DFT results

Formula  Symmetry  Method  Result
Zr3GeO8  I-42m  r2SCAN meta-GGA  STH level depth 1.36 eV; self-trapping energy of the hole polaron 0.42 eV
NaAsS$_{2}$  No. 14  r2SCAN meta-GGA  STH level depth 0.61 eV; self-trapping energy of the hole polaron 0.12 eV
NaNdTi$_{2}$O$_{6}$  No. 31  r2SCAN meta-GGA  STH level depth 1.46 eV; self-trapping energy of the hole polaron 0.566 eV
zinc-blende magnesium selenide  -  r²SCAN+rVV10  STH level depth 0.68 eV; self-trapping energy of the hole polaron 0.115 eV
ordered Ge$_{0.5}$Si$_{0.5}$S$_{2}$  No. 82  r2SCAN meta-GGA  STH level depth 0.69 eV; self-trapping energy of the hole polaron 0.08 eV
cubic perovskite barium zirconium oxide  -  r2SCAN meta-GGA  STH level depth 1.35 eV; self-trapping energy of the hole polaron 0.35 eV
AuSbSO$_{2}$F$_{6}$  No. 14  r²SCAN+rVV10  STH level depth 1.26 eV; self-trapping energy of the hole polaron 0.60 eV
BiSc$_{3}$S$_{6}$  No. 11  r²SCAN+rVV10  STH level depth 0.74 eV; self-trapping energy of the hole polaron 0.03 eV
rubidium hexafluorohafnate(IV)  No. 164  r2SCAN meta-GGA  STH level depth 4.92 eV; self-trapping energy of the hole polaron 1.916 eV
PbTi2O6  C2/m  r2SCAN meta-GGA  STH level depth 1.59 eV; self-trapping energy of the hole polaron 0.37 eV
Na$_{2}$ZnSnS$_{4}$  No. 7  r2SCAN meta-GGA  STH level depth 0.93 eV; self-trapping energy of the hole polaron 0.21 eV
Na$_{4}$TeO$_{5}$  No. 2  r2SCAN meta-GGA  STH level depth 2.56 eV; self-trapping energy of the hole polaron 1.07 eV
K2Mo2O7  P-1  r2SCAN meta-GGA  STH level depth 2.56 eV; self-trapping energy of the hole polaron 0.92 eV; O-centered hole polaron level depth 2.56 eV
Ba$_{3}$Al$_{3}$N$_{5}$  No. 2  r2SCAN meta-GGA  STH level depth 1.01 eV; self-trapping energy of the hole polaron 0.30 eV
In(IO3)2(OH)·H2O  P-1  r²SCAN+rVV10  STH level depth 2.55 eV; self-trapping energy of the hole polaron 0.89 eV
Rb2Ga2B2P4O16(OH)2  P1  r2SCAN meta-GGA  STH level depth 2.55 eV; self-trapping energy of the hole polaron 0.997 eV